Computed values

TiMoCo3Pt3 in P-4m2, -0.75% (001) biaxial strain by EAM (force field) => strain energy 0.806 meV/atom, mean in-plane normal stress in the tension-positive convention -1.267 GPa
Zr4N5 in I4/m, +1.6% (001) biaxial strain by PET-OMAD-S (machine-learned potential) => strain energy 5.129 meV/atom, mean in-plane normal stress in the tension-positive convention 3.577 GPa